r2SCAN+rVV10 gives the reaction Si-CH3 + H2 → Si-H + CH4 of one molecule with one Si-CH3 bond in a-SiCN:H with 39 at.% H (modeled as Si$_{36}$N$_{22}$C$_{28}$H$_{54}$) (saddle-point configuration for a single 1.86 Å bond chosen for a low saddle-point energy, nearest neighbours 3 N and 1 C for the attacked Si, 3 H and 1 Si for the leaving C, angles to the bond at the latter 109°, 112° and 113°) (remark: the glass is a bond-switching model; other bonds change too) a partial charge of the attacked silicon from Bader analysis of 3.01 e, a Bader effective charge of the departing C atom of -0.47 e, a Bader effective charge of the attacking H atom from the molecule of -0.51 e and a partial charge (Bader) on the transferred H of 0.12 e.

r2SCAN+rVV10 gives the reaction Si-CH3 + NH3 → Si-NH2 + CH4 of one molecule with one Si-CH3 bond in OSG (SiCOH) with two methyl groups per three Si atoms (modeled as Si$_{27}$C$_{18}$O$_{45}$H$_{54}$) (transition-state geometry for breaking one typical 1.83 Å bond joining the target Si (neighbors: 3 O, 1 C) to the leaving C (neighbors: 3 H, 1 Si, angles to this bond 108°, 111° and 113°)) (remark: the glass is a bond-switching model) a partial charge of the attacked silicon from Bader analysis of 3.18 e, a Bader effective charge of the departing C atom of -0.57 e, a Bader charge on the N atom of the molecule of -1.52 e and a partial charge (Bader) on the transferred H of 0.36 e.